Simulation summary

In₂CaO₄ in No. 227, O-site F (FO), at the defect's most favorable μ limit
functional: r2SCAN with HSE06 band edges
formation energy with the Fermi level at midgap: -0.30 eV

Cu₂SiSe₃ in No. 9, Cu-site Ni (NiCu), 4a site, fractional coordinates 0.01, 0.25, 0.5, growth limit where the defect forms most readily
functional: r2SCAN with HSE06 band edges
formation energy with the Fermi level at midgap: 1.03 eV